Simulation summary

Q: What does r²SCAN give for AGGS [I-4, No. 82]?
A: The average atomic basin volume of silver from Bader analysis is 21.6 Å3, the average atomic basin volume of gallium from Bader analysis is 12.7 Å3, the average atomic basin volume of germanium from Bader analysis is 12.9 Å3 and the average atomic basin volume of sulfur from Bader analysis is 28.0 Å3.

Task: estimate the r²SCAN+rVV10 result for NbOI2Cl [C2, No. 5].
Answer: average atomic basin volume of niobium from Bader analysis 11.7 Å3, average atomic basin volume of oxygen from Bader analysis 14.8 Å3, average atomic basin volume of iodine from Bader analysis 44.4 Å3 and average atomic basin volume of chlorine from Bader analysis 28.8 Å3

Task: estimate the r²SCAN result for GaZnSr [Imm2, No. 44].
Answer: average atomic basin volume of strontium from Bader analysis 19.7 Å3, average atomic basin volume of zinc from Bader analysis 23.9 Å3 and average atomic basin volume of gallium from Bader analysis 26.8 Å3

Q: What does r²SCAN give for La6FeAu2 [P21/c]?
A: The average atomic basin volume of lanthanum from Bader analysis is 30.3 Å3, the average atomic basin volume of iron from Bader analysis is 22.3 Å3 and the average atomic basin volume of gold from Bader analysis is 38.3 Å3.

Task: estimate the r²SCAN result for NiCa2As2 [Cmc2_1, No. 36].
Answer: average atomic basin volume of calcium from Bader analysis 14.4 Å3, average atomic basin volume of nickel from Bader analysis 15.9 Å3 and average atomic basin volume of arsenic from Bader analysis 34.1 Å3

Task: estimate the r²SCAN result for PdHgBaF6 [C2, No. 5].
Answer: average atomic basin volume of barium from Bader analysis 24.8 Å3, average atomic basin volume of mercury from Bader analysis 19.5 Å3, average atomic basin volume of palladium from Bader analysis 14.7 Å3 and average atomic basin volume of fluorine from Bader analysis 15.0 Å3

Task: estimate the r²SCAN result for In3Y5 [I4/mcm, No. 140].
Answer: average atomic basin volume of yttrium from Bader analysis 20.3 Å3 and average atomic basin volume of indium from Bader analysis 42.4 Å3

Q: What does r²SCAN+rVV10 give for InBa2Te4 [P-1, No. 2]?
A: The average atomic basin volume of barium from Bader analysis is 29.2 Å3, the average atomic basin volume of indium from Bader analysis is 23.2 Å3 and the average atomic basin volume of tellurium from Bader analysis is 46.7 Å3.

Task: estimate the r²SCAN result for ScY2K3O6 [C2/m, No. 12].
Answer: average atomic basin volume of potassium from Bader analysis 18.0 Å3, average atomic basin volume of yttrium from Bader analysis 12.6 Å3, average atomic basin volume of scandium from Bader analysis 8.8 Å3 and average atomic basin volume of oxygen from Bader analysis 15.8 Å3

Q: What does r²SCAN give for Ga2Pd2ScAc [P-3m1, No. 164]?
A: The average atomic basin volume of actinium from Bader analysis is 26.9 Å3, the average atomic basin volume of scandium from Bader analysis is 11.1 Å3, the average atomic basin volume of palladium from Bader analysis is 24.6 Å3 and the average atomic basin volume of gallium from Bader analysis is 19.2 Å3.

Task: estimate the r²SCAN+rVV10 result for SnPdSe4 [C2/m, No. 12].
Answer: average atomic basin volume of palladium from Bader analysis 15.5 Å3, average atomic basin volume of tin from Bader analysis 16.6 Å3 and average atomic basin volume of selenium from Bader analysis 27.0 Å3

Q: What does r²SCAN+rVV10 give for PdY3Te2 [C2/m, No. 12]?
A: The average atomic basin volume of yttrium from Bader analysis is 16.8 Å3, the average atomic basin volume of palladium from Bader analysis is 35.2 Å3 and the average atomic basin volume of tellurium from Bader analysis is 40.2 Å3.

Q: What does r²SCAN give for Sr5Si2Sb [I4/mcm, No. 140]?
A: The average atomic basin volume of strontium from Bader analysis is 23.2 Å3, the average atomic basin volume of silicon from Bader analysis is 41.8 Å3 and the average atomic basin volume of antimony from Bader analysis is 59.6 Å3.

Q: What does r²SCAN+U give for UTlF5 [P2_1/c, No. 14]?
A: The average atomic basin volume of thallium from Bader analysis is 29.4 Å3, the average atomic basin volume of uranium from Bader analysis is 15.3 Å3 and the average atomic basin volume of fluorine from Bader analysis is 14.0 Å3.

Q: What does r²SCAN+rVV10 give for Tl4Ta2Se11 [P-1]?
A: The average atomic basin volume of thallium from Bader analysis is 29.8 Å3, the average atomic basin volume of tantalum from Bader analysis is 13.1 Å3 and the average atomic basin volume of selenium from Bader analysis is 30.3 Å3.

Task: estimate the r²SCAN+rVV10 result for C8H7O2RbTe [P2_1/c, No. 14].
Answer: average atomic basin volume of rubidium from Bader analysis 27.8 Å3, average atomic basin volume of hydrogen from Bader analysis 6.6 Å3, average atomic basin volume of carbon from Bader analysis 10.3 Å3, average atomic basin volume of oxygen from Bader analysis 14.8 Å3 and average atomic basin volume of tellurium from Bader analysis 52.3 Å3

Task: estimate the r²SCAN+rVV10 result for C7H18N2 [Cmc21].
Answer: average atomic basin volume of carbon from Bader analysis 7.9 Å3, average atomic basin volume of hydrogen from Bader analysis 6.0 Å3 and average atomic basin volume of nitrogen from Bader analysis 14.8 Å3

Task: estimate the r²SCAN result for Ag2MgY2 [P4/mbm, No. 127].
Answer: average atomic basin volume of yttrium from Bader analysis 17.9 Å3, average atomic basin volume of magnesium from Bader analysis 14.6 Å3 and average atomic basin volume of silver from Bader analysis 35.6 Å3

Q: What does r²SCAN+rVV10 give for C30H32N4O2S2 [P-1, No. 2]?
A: The average atomic basin volume of carbon from Bader analysis is 10.2 Å3, the average atomic basin volume of hydrogen from Bader analysis is 6.0 Å3, the average atomic basin volume of oxygen from Bader analysis is 12.7 Å3, the average atomic basin volume of nitrogen from Bader analysis is 14.5 Å3 and the average atomic basin volume of sulfur from Bader analysis is 31.1 Å3.

Q: What does r²SCAN give for In2AuPd5 [Pbam, No. 55]?
A: The average atomic basin volume of palladium from Bader analysis is 16.5 Å3, the average atomic basin volume of gold from Bader analysis is 18.6 Å3 and the average atomic basin volume of indium from Bader analysis is 14.7 Å3.

Q: What does r²SCAN+rVV10 give for TaAg2NaS4 [I-42m, No. 121]?
A: The average atomic basin volume of sodium from Bader analysis is 10.3 Å3, the average atomic basin volume of silver from Bader analysis is 22.5 Å3, the average atomic basin volume of tantalum from Bader analysis is 14.8 Å3 and the average atomic basin volume of sulfur from Bader analysis is 30.8 Å3.

Q: What does r²SCAN give for Y5La3O12 [P1, No. 1]?
A: The average atomic basin volume of lanthanum from Bader analysis is 19.5 Å3, the average atomic basin volume of yttrium from Bader analysis is 13.2 Å3 and the average atomic basin volume of oxygen from Bader analysis is 16.6 Å3.

Task: estimate the r²SCAN+rVV10 result for Cs3PbCe3Te8 [R-3m].
Answer: average atomic basin volume of cesium from Bader analysis 41.2 Å3, average atomic basin volume of lead from Bader analysis 28.2 Å3, average atomic basin volume of cerium from Bader analysis 22.0 Å3 and average atomic basin volume of tellurium from Bader analysis 50.3 Å3

Q: What does r²SCAN+U give for Zr2UF12 [C2/m, No. 12]?
A: The average atomic basin volume of uranium from Bader analysis is 15.0 Å3, the average atomic basin volume of zirconium from Bader analysis is 9.5 Å3 and the average atomic basin volume of fluorine from Bader analysis is 13.6 Å3.

Task: estimate the r²SCAN+rVV10 result for GaLa4SeS2 [P2/m, No. 10].
Answer: average atomic basin volume of lanthanum from Bader analysis 23.6 Å3, average atomic basin volume of gallium from Bader analysis 34.6 Å3, average atomic basin volume of selenium from Bader analysis 32.5 Å3 and average atomic basin volume of sulfur from Bader analysis 29.0 Å3

Task: estimate the r²SCAN result for Pt5YSi [P4/mmm, No. 123].
Answer: average atomic basin volume of yttrium from Bader analysis 12.1 Å3, average atomic basin volume of platinum from Bader analysis 19.1 Å3 and average atomic basin volume of silicon from Bader analysis 7.8 Å3

Task: estimate the r²SCAN result for Cu4ZrY3 [P4/mmm, No. 123].
Answer: average atomic basin volume of yttrium from Bader analysis 16.7 Å3, average atomic basin volume of zirconium from Bader analysis 15.9 Å3 and average atomic basin volume of copper from Bader analysis 23.2 Å3

Task: estimate the r²SCAN result for Ga3CuCa4 [Pmm2, No. 25].
Answer: average atomic basin volume of calcium from Bader analysis 16.3 Å3, average atomic basin volume of copper from Bader analysis 32.2 Å3 and average atomic basin volume of gallium from Bader analysis 35.8 Å3

Q: What does r²SCAN give for PbAl2Se4O12 [P1, No. 1]?
A: The average atomic basin volume of lead from Bader analysis is 22.4 Å3, the average atomic basin volume of aluminum from Bader analysis is 3.2 Å3, the average atomic basin volume of selenium from Bader analysis is 14.7 Å3 and the average atomic basin volume of oxygen from Bader analysis is 14.0 Å3.

Q: What does r²SCAN give for Al2GaSc3 [P4/mmm, No. 123]?
A: The average atomic basin volume of scandium from Bader analysis is 12.5 Å3, the average atomic basin volume of gallium from Bader analysis is 25.2 Å3 and the average atomic basin volume of aluminum from Bader analysis is 25.5 Å3.

Task: estimate the r²SCAN result for Nb3Pd2Cu [P4/mmm].
Answer: average atomic basin volume of niobium from Bader analysis 14.7 Å3, average atomic basin volume of palladium from Bader analysis 17.6 Å3 and average atomic basin volume of copper from Bader analysis 14.6 Å3

Q: What does r²SCAN give for Sn2Cu4Zr3 [P-62m, No. 189]?
A: The average atomic basin volume of zirconium from Bader analysis is 15.8 Å3, the average atomic basin volume of copper from Bader analysis is 15.4 Å3 and the average atomic basin volume of tin from Bader analysis is 25.0 Å3.